First-principles data

Q: What does RPBE//rev-vdW-DF2 give for the elementary step SiF2CH3* + * → CH3* + SiF2* on Pt(111)?
A: The forward activation barrier from the adsorbed reactant is 0.71 eV.

Q: What does rev-vdW-DF2 give for NH3* dissociating to NH2* + H* on Ru(0001) at 1.9 Me-amd/nm² (1.59 nm² cell, Me-amd: N,N'-dimethylacetamidinate) (remark: this method missed its lab check on clean surfaces' barriers)?
A: The forward activation barrier from the adsorbed reactant is 1.24 eV and the Ea of the reverse step, with the products adsorbed apart as the reference is 1.35 eV.

Task: estimate the rev-vdW-DF2 result for CHCHN(ads) → C2H2(ads) + N(ads) on Al-terminated NiAl(100) (remark: this method missed its lab check; a much lower path may exist).
Answer: forward activation barrier from the adsorbed reactant 1.75 eV

Task: estimate the r2SCAN+rVV10//rev-vdW-DF2 result for (CH3)2NNH2* → CH3N(CH2)NH2* + H* on ethylbenzene-precovered Mo(110) (1.7 molecules/nm²) (1.75 nm² cell, PhEt: ethylbenzene) (remark: the same calculation in rev-vdW-DF2 missed its lab check on clean surfaces' barriers; the search may have missed a lower arrangement of the layer).
Answer: forward activation barrier from the adsorbed reactant 0.35 eV

Task: estimate the RPBE//rev-vdW-DF2 result for the reaction Ir(C2H4)2(acac)* → Ir(C2H4)(acac)* + C2H4* on Ir(111) precovered with 23.0 B per nm² (1.61 nm² cell, acac: acetylacetonate) (remark: the layer has a lower arrangement that the search missed; the search may have missed a lower arrangement of the layer; DFT didn't follow the whole path).
Answer: forward activation barrier from the adsorbed reactant 1.26 eV and transition-state energy referenced to the vapor-phase reactant 0.77 eV

Q: What does optB88-vdW//rev-vdW-DF2 give for the reaction CH2N* → CH2* + N* on Ni/Si-terminated NiSi(010) (axes b < a < c) (remark: the same calculation in rev-vdW-DF2 missed its lab check)?
A: The forward activation barrier from the adsorbed reactant is 1.28 eV.

Q: What does rev-vdW-DF2 give for the elementary step RhH(PF3)4* → Rh(PF3)4* + H* on NH-covered Rh(111) with 5.7 preadsorbed NH per nm² (lateral cell area: 1.57 nm²) (remark: this method missed its lab check on clean surfaces' barriers; an adsorbed state may be short-lived)?
A: The forward activation barrier from the adsorbed reactant is 0.08 eV.

Q: What does RPBE//rev-vdW-DF2 give for dissociation of adsorbed Ni(CH2CHCH2)2 into Ni(CH2CHCH2)(CH2CCH2)* and H* on Si-terminated NiSi2(111) bearing 5.2 CH2CHCH2 per nm² (lateral cell area: 1.15 nm²) (remark: the surface itself rearranges; it may split as it lands; the layer has a lower arrangement that the search missed; the search may have missed a lower arrangement of the layer; the reactant is unbound in this method, so this means little)?
A: The forward activation barrier from the adsorbed reactant is 3.76 eV.

Task: estimate the r2SCAN+rVV10//rev-vdW-DF2 result for the reaction Co(acac)3* → Co(CH3C(O)CHC(CH2)O)(acac)2* + H* on Si-terminated CoSi2(111) precovered with 6.1 Co per nm² (1.49 nm² cell, acac: acetylacetonate) (remark: the same calculation in rev-vdW-DF2 missed its lab check on clean surfaces' barriers; may include the slab's own magnetism; the barrier may be too high, as the path starts above the reactants' lowest state).
Answer: forward activation barrier from the adsorbed reactant 0.57 eV

Q: What does optB88-vdW//rev-vdW-DF2 give for the reaction RuCl2(CO)3* → RuCl(CO)3* + Cl* on Ru/Si-terminated CsCl-type RuSi(110) precovered with 4.1 I per nm² (lateral cell area: 0.97 nm²) (remark: the same calculation in rev-vdW-DF2 missed its lab check on clean surfaces' barriers)?
A: The forward activation barrier from the adsorbed reactant is 0.81 eV.

Q: What does rev-vdW-DF2 give for the reaction RuO3(OH)* → RuO4* + H* on Al/Ru-terminated RuAl(110) (remark: this method missed its lab check)?
A: The forward activation barrier from the adsorbed reactant is 0.90 eV.